Simulation summary

With r2SCAN+rVV10, we obtain for an O atom (bonded to Si and Cl of the surface) of reacted atomic O (turned into ClO (with Cl from the slab, on Si)) on α-cristobalite SiO<sub>2</sub>(101) at a surface chlorine coverage of 4.9 nm⁻² (adsorbed at an areal density of 0.61/nm²) (remark: other products may be lower) an interatomic distance of the O-Si bond (adsorbate to substrate) of 1.65 angstrom, an interatomic distance of the O-Cl bond (adsorbate to substrate) of 1.69 angstrom and a height h above the top non-H atom of the adsorbate-free slab of -0.9 angstrom.